Computed values

With a mean-field microkinetic model on r²SCAN+rVV10//rev-vdW-DF2 (worse than guessing on published processes), we obtain for thermal ALD of Mo on Mo(321) from MoO2Cl2, then Al(CH3)3 (doses: 10 Pa for 2 s then 100 Pa for 10 s, with 5 s purges) (remark: this model missed its lab check; every site acts as a step edge in the model; saturation is unsure, as dense layers rebuild the surface; no growth of Mo, with solid Al2O3 favoured; that may be false, as this functional puts deposition too far uphill) a net number of Mo atoms deposited per unit area per cycle at 300 °C of 0.00 atoms/nm² and a net number of Mo atoms deposited per unit area per cycle at 400 °C of 0.00 atoms/nm².